Calculated properties

With r²SCAN, we obtain for CaYPt2Ga2 (#164) a Ga 4p orbital occupancy per atom of 2.4 and an occupied Ga 4p band center relative to the Fermi level of -2.70 eV.
Calculations on AuTiS2 (#166) with r²SCAN yield a real relative permittivity (n² − k²) at 633 nm of 4.6 and an imaginary relative permittivity (2nk) at 633 nm of 7.9.
With r²SCAN, we obtain for V3WMo (C2/m) a tungsten electric field gradient (Vzz) of -1.43 ×10²¹ V/m², an EFG asymmetry parameter η at the W site of 0.80, a molybdenum electric field gradient (Vzz) of -0.66 ×10²¹ V/m², an EFG asymmetry parameter η at the Mo site of 0.95, an absolute value of eQV_zz/h at the molybdenum nucleus of 0.351 MHz and a highest zero-field quadrupole resonance frequency of the Mo nuclei of 0.094 MHz.
Calculations on BaBiCuSe3 (#11) with r2SCAN+rVV10 yield a Pugh ratio (K/G) of 1.85, a longitudinal sound velocity of 3.49 km s⁻¹, a transverse sound velocity of 1.95 km s⁻¹, a Debye velocity of 2.18 km s⁻¹, a θ_Debye of 214 K and a κph,min of 0.45 W m-1 K-1.
With r²SCAN, we obtain for Sc3SiC (#127) a silicon electric field gradient (Vzz) of 1.21 ×10²¹ V/m², an EFG asymmetry parameter η at the Si site of 0.69 and a carbon electric field gradient (Vzz) of 0.02 ×10²¹ V/m².
Calculations on HfTi2Ni3PdAs4 (#6) with r²SCAN yield a Pd 4d orbital occupancy per atom of 9.1, an occupied Pd 4d band center relative to the Fermi level of -4.30 eV, an As 4s orbital occupancy per atom of 1.6, an occupied As 4s band center relative to the Fermi level of -12.28 eV, an As 4p orbital occupancy per atom of 3.8 and an occupied As 4p band center relative to the Fermi level of -4.46 eV.
With r²SCAN, we obtain for BaYPt (#129) a first-neighbor distance r(Y–Pt) of 2.87 Å and a first-neighbor distance r(Ba–Pt) of 3.21 Å.
Calculations on Tl4YCl7 (#12) with r²SCAN yield a r2SCAN band gap without spin-orbit coupling of 3.45 eV.
With r²SCAN, we obtain for Pd3Bi (#194) a volume of 17.3 Å^3/atom.
Calculations on Mo2FePt (#47) with r²SCAN yield a DOS at EF with SOC of 0.74 per eV per atom.
With r²SCAN, we obtain for Ti2PdCu2Zn2 (#166) a partial DOS of Ti 3d states at EF per eV and Ti atom of 0.66, a partial DOS of Pd 4d states at EF per eV and Pd atom of 0.17, a partial DOS of Cu 3d states at EF per eV and Cu atom of 0.074 and a partial DOS of Zn 3d states at EF per eV and Zn atom of 0.007.
Calculations on CaIr6Al12 (R-3m) with r²SCAN yield an ωp of 3.55 eV, a vF,rms of 5.18 ×10⁵ m/s, a resistivity–mean free path product (ρλ) of 22.8 ×10⁻¹⁶ Ω m², an ωp,min of 3.31 eV, a maximum Drude plasma frequency of 3.66 eV and a resistivity scaling figure of merit ρλ for the best axis of 22.4 ×10⁻¹⁶ Ω m².